Calculated properties

Cu3Au-type Ni3Pt, (110) surface plane by r2SCAN => surface energy 2.3 J/m2
Zr2TaFe8Al (R3m) by r2SCAN => shear modulus 89 GPa, Young's modulus 222 GPa
MgTi2Si2 (P4/mbm, no. 127) by r2SCAN => magnetic moment 0.0 μB/atom
TbMoB4 (Pbam, no. 55) by a search for surface states (r²SCAN) (remark: may differ on a face or cut of like energy; 4f levels left out) => calculated part of the gap that surface states fill 0.27 eV
Ti3Pt (Pm-3n), (110) surface by r2SCAN => work function 3.8 eV
TbNiBi (F-43m, no. 216), neutral missing nickel atom by r2SCAN (remark: 4f moments left out) => change of the net moment by a vacancy 0.00 μB
MgCd3S4 (Pmn21, no. 31) by G0W0 from r²SCAN (with r²SCAN's spin-orbit coupling added) => calculated least direct gap by G0W0 with spin-orbit coupling 3.17 eV, calculated excess of the least direct gap over the band gap by G0W0 with spin-orbit coupling 0.00 eV
BaSiO3 (R-3m), Rh on Si's site by the study of a defect (r²SCAN, against HSE06's band edges) => defect's formation energy in mid-gap, under the growth that favours it -2.30 eV
Sr16MgGe14ReO48 (Fm-3m) by r²SCANh => formation energy -2.5 eV/atom
Ba23Sr8PdO32 (P4/mmm) by r²SCAN0 => density 5.88 g/cm³, energy above competing phases 80 meV/atom
GaAl2P3 (Cc, no. 9) by r²SCAN+rVV10 => static permittivity that screens a point charge 10.1
LiFe2P2 (I4/mmm) by r2SCAN => largest atomic moment 0.88 μB, magnetisation 0.32 T, size of the spin polarisation at Fermi level 7 %, lead of parallel spins over the best other order 4 meV per magnetic atom
BaAl2GeS6 (P1, no. 1) by r2SCAN => shear modulus 19 GPa, Young's modulus 48 GPa
NaMgVO4 (Pnma, no. 62) by r²SCAN+U => bulk modulus 90 GPa
CeIrPH (P4/nmm, no. 129) by r2SCAN => volume 16 Å³/atom
PrAlO3 (R-3c) by r²SCAN+rVV10 => bulk modulus 211 GPa
Ag(C5H5N)(SCN) (P212121, no. 19) by r²SCAN+D4 => density 2.18 g/cm³, energy above competing phases 247 meV/atom
ZnGa2GeN4 (Pmn21, no. 31), carriers: holes by HSE06 => hole mass in HSE06, in the lightest direction 1.19 mₑ, hole mass in HSE06, in the heaviest direction 1.65 mₑ, assured density-of-states mass of the holes in HSE06 2.01 mₑ, complexity factor of the holes in HSE06 1.7, assured complexity factor of the holes in HSE06 1.7, least vertical distance from the holes' band to the next, near its edge, in HSE06 0.02 eV
double perovskite Sr2GdTaO6, (11-1) surface plane by r2SCAN => surface energy 1.2 J/m2
Hg7Cd8AuTe8Se8 (P1, no. 1) by r²SCAN+rVV10 => formation energy -0.4 eV/atom
monoclinic InTaO4, (010) surface plane, against: water by HSE06, as a correction to r²SCAN => ionisation energy by HSE06 7.98 eV, electron affinity by HSE06 2.66 eV
HgNb15N16 (Fmm2, no. 42) by r2SCAN => shear modulus 177 GPa, Young's modulus 444 GPa
Mg4Se3S (R3m, no. 160), sodium at an interstitial site by a hydrogen-like model (on r²SCAN+rVV10's band mass) (remark: a hydrogen-like estimate) => defect's donor level, below the conduction-band bottom 0.07 eV, defect's deepest level, from the nearer band edge 0.07 eV
Cs3AcF6 (P21/c, no. 14) by an optimally tuned hybrid (PBE-based) => tuned share of exact exchange at short range 43.0 %, spread of the Wannier function that it's tuned on 1.21 Å²